Simulation summary

Compound; System; Theory; Remark; Result
heavily Ga-doped Si3Ge (P-4m2) with 1.04% substitution on the Si sublattice (3.8×10²⁰ cm⁻³); ordered alloy, periodic array of neutral dopants, site beside 2 Si and 2 Ge, at the undoped r2SCAN lattice, site symmetry mm2, no spin-orbit coupling; LAK on r²SCAN geometries; "not checked against measurements; another form is close in energy, and other methods may prefer it"; hole–dopant scattering potential (rms matrix element × cell volume) for states 0.49 Å⁻¹ apart and 0.25 eV from the band edge 71 eV Å³
dissociative electron ionisation of an isolated Ir(O)H2 molecule into IrH2⁺, atomic oxygen and 2 outgoing electrons; -; B2GP-PLYP-D3(BJ)//ωB97X-D3(BJ); not checked against measurements; thermochemical threshold Eth(0 K) 13.49 eV
beta-silicon nitride; substitutional Fe impurity at the Si site, q = -1, S = 5/2, without phonon–carrier scattering, orientational average; HSE06 (partly with r²SCAN force constants) + T-matrix and Boltzmann transport; "the same calculation in r2SCAN missed its lab check on dopants that give free carriers; the defect's scattering is probably a little low; leaves out scattering by the defect's spin or reorientation; this method makes the pure crystal's conductivity far too high"; "phononic thermal conductivity at 300 K with 1 × 10¹⁷ defects per cubic centimeter 204 W m-1 K-1; κL at 300 K with 1 × 10¹⁸ defects/cm³ 200 W m-1 K-1; κ_lat(300 K) at a defect concentration of 1×10¹⁹ cm⁻³ 170 W m-1 K-1; lattice thermal conductivity (LTC) with 1 × 10^20 defects/cm^3 at T = 300 K 94.7 W m-1 K-1; lattice thermal conductivity (LTC) with 1 × 10^21 defects/cm^3 at T = 300 K 39.0 W m-1 K-1"
dissociation of adsorbed SiH2F into adsorbed SiH2 and F on W(110); -; r²SCAN+rVV10//rev-vdW-DF2; the same calculation in rev-vdW-DF2 missed its lab check; reaction barrier measured from the adsorbed reactant 0.80 eV
bare (0001) face of ruthenium; "reaction Hf(NMe2)4 → C8H23HfN4* + H* (by C-H scission; Hf(NMe2)4 = tetrakis(dimethylamido)hafnium) at a full inhibitor layer of benzenethiol (bound by PhSH → C6H5* + S* + ½ H2; 1.9 per nm²), surface cell area 1.57 nm², p = 10 Pa"; transition-state theory on optB88-vdW//r²SCAN+rVV10; "not checked against measurements; assumes that the H is carried off; the inhibitors move aside, over an unknown barrier; with estimated vibrations"; "log10(r_net / s⁻¹) per site at 150 °C, competing reactions neglected -4.8; log10(r_net / s⁻¹) per site at 250 °C, competing reactions neglected -5.2; log10(r_net / s⁻¹) per site at 350 °C, competing reactions neglected -5.4"
Rh(O)H⁻(g) → RhO(g) + H⁻(g); -; ωB97M-V//ωB97X-D3(BJ); "not checked against measurements; a ground state's spin is unsure"; energy of dissociation at 0 K 3.44 eV
SnO2 (P42/mnm) with W on 6.25% of the Sn sites (1.7×10²¹ cm⁻³); periodic array of neutral dopants, at the undoped r2SCAN lattice, no spin-orbit coupling; LAK on r²SCAN geometries; "the same calculation in HSE06 missed its lab check; dopant states pin the Fermi level, so the carrier count is an estimate"; computed Eg(doped) − Eg(undoped), taken between host-like band edges 0.182 eV
a-Ga-Zn-O (cation ratio Ga:Zn = 2:1); "O atom (bonded to 2 Ga and 1 Zn; 2.84 Å from the defect) at an O vacancy holding one H (charge +1; as H on metal; the missing O was bonded to 3 Ga; nearest metals Ga at 1.8 Å, Ga at 2.0 Å, Ga at 2.3 Å, Zn at 3.2 Å and Ga at 3.3 Å)"; HSE06 on r²SCAN geometries; "such values missed their lab check; a learned potential made the glass"; electric quadrupole coupling constant C_Q of the O-17 nucleus 4.51 MHz